First-principles data

| formula | method | interface energy per unit area [J m⁻²] |
|---|---|---|
| ErSb/Si (001) interface | r²SCAN | 1.03 |
| Y₃Si₅/InGaAs₂ (110) interface | r²SCAN | -0.0504 |
| Tm/CdTe (110) interface | r²SCAN | -1.93 |
| TaSi2 on AlGaSb2(110) | r²SCAN | 1.60 |